A Zn atom (bonded to 4 O; 3.49 Å from the defect) at an O vacancy (charge 0; the missing O was bonded to 1 In, 1 Ga and 1 Zn; nearest metals In at 1.4 Å, Ga at 1.4 Å, Zn at 2.6 Å, Zn at 3.4 Å and Zn at 3.5 Å) in amorphous InGaZnO4 of low density (5.24 g/cm³) was studied in LAK on r²SCAN geometries (remark: such values missed their lab check; a learned potential made the glass), where its ⁶⁷Zn NMR quadrupolar coupling parameter C_Q equals -22.5 MHz.